DFT results

According to scalar-relativistic r²SCAN, an isolated pair of neutral Ne and Ba atoms (lowest electronic state found, spin-unrestricted) has a net number of unpaired spins (1.2 Å apart) of 0.00, a net number of unpaired spins (1.3 Å apart) of 0.00, a net number of unpaired spins (1.4 Å apart) of 0.00, a net number of unpaired spins (1.5 Å apart) of 0.00, a net number of unpaired spins (1.6 Å apart) of 0.00 and a net number of unpaired spins (1.8 Å apart) of 0.00. According to scalar-relativistic LDA, an isolated Mo⁰–Ru⁰ atom pair (lowest electronic state found, spin-unrestricted) (remark: unlike r2SCAN's) has a net number of unpaired spins (0.4 Å apart) of 0.00, a net number of unpaired spins (0.45 Å apart) of 2, a net number of unpaired spins (0.6 Å apart) of 2, a net number of unpaired spins (0.7 Å apart) of 2 and a net number of unpaired spins (1.1 Å apart) of 2. According to scalar-relativistic Hartree-Fock, an isolated Ar⁰–Ta⁰ atom pair (lowest electronic state found, spin-unrestricted) (remark: unlike r2SCAN's) has a net number of unpaired spins (2.8 Å apart) of 5. At the scalar-relativistic r²SCAN level, an isolated Na⁰–Tc⁰ atom pair (lowest electronic state found, spin-unrestricted) shows a net number of unpaired spins (0.2 Å apart) of 4, a net number of unpaired spins (0.25 Å apart) of 0.00, a net number of unpaired spins (0.3 Å apart) of 0.00, a net number of unpaired spins (0.35 Å apart) of 0.00, a net number of unpaired spins (0.4 Å apart) of 0.00 and a net number of unpaired spins (0.45 Å apart) of 2. At the scalar-relativistic r²SCAN level, an isolated C⁰–As⁰ atom pair (lowest electronic state found, spin-unrestricted) shows a net number of unpaired spins (0.4 Å apart) of 1, a net number of unpaired spins (0.45 Å apart) of 1, a net number of unpaired spins (0.5 Å apart) of 1, a net number of unpaired spins (0.6 Å apart) of 1, a net number of unpaired spins (0.7 Å apart) of 1 and a net number of unpaired spins (0.8 Å apart) of 1. According to scalar-relativistic r²SCAN, an isolated Li⁰–Ni⁰ atom pair (lowest electronic state found, spin-unrestricted) has a net number of unpaired spins (0.07 Å apart) of 1, a net number of unpaired spins (0.1 Å apart) of 1, a net number of unpaired spins (0.125 Å apart) of 1, a net number of unpaired spins (0.15 Å apart) of 1, a net number of unpaired spins (0.2 Å apart) of 1 and a net number of unpaired spins (0.25 Å apart) of 1. At the scalar-relativistic r²SCAN level, an isolated Ba⁰–Re⁰ atom pair (lowest electronic state found, spin-unrestricted) (remark: spin-contaminated, so the true ground state's may differ) shows a net number of unpaired spins (0.7 Å apart) of 3. According to scalar-relativistic ωB97M-V, an isolated He⁰–Zn⁰ atom pair (lowest electronic state found, spin-unrestricted) (remark: unlike r2SCAN's) has a net number of unpaired spins (0.4 Å apart) of 0.00, a net number of unpaired spins (0.45 Å apart) of 0.00 and a net number of unpaired spins (0.5 Å apart) of 0.00. According to scalar-relativistic r²SCAN, an isolated W⁰–Hg⁰ atom pair (lowest electronic state found, spin-unrestricted) has a net number of unpaired spins (0.45 Å apart) of 0.00, a net number of unpaired spins (0.5 Å apart) of 2, a net number of unpaired spins (0.6 Å apart) of 2, a net number of unpaired spins (0.8 Å apart) of 4, a net number of unpaired spins (0.9 Å apart) of 4 and a net number of unpaired spins (1 Å apart) of 4. At the scalar-relativistic Hartree-Fock level, an isolated Mg⁰–Ge⁰ atom pair (lowest electronic state found, spin-unrestricted) (remark: unlike r2SCAN's) shows a net number of unpaired spins (0.8 Å apart) of 2. According to scalar-relativistic LDA, an isolated pair of neutral La and Lu atoms (lowest electronic state found, spin-unrestricted) (remark: unlike r2SCAN's) has a net number of unpaired spins (0.6 Å apart) of 2, a net number of unpaired spins (0.7 Å apart) of 2, a net number of unpaired spins (1.3 Å apart) of 0.00, a net number of unpaired spins (2.4 Å apart) of 0.00 and a net number of unpaired spins (2.6 Å apart) of 2. At the scalar-relativistic r²SCAN level, an isolated Ti⁰–Nb⁰ atom pair (lowest electronic state found, spin-unrestricted) (remark: spin-contaminated, so the true ground state's may differ) shows a net number of unpaired spins (1.6 Å apart) of 1.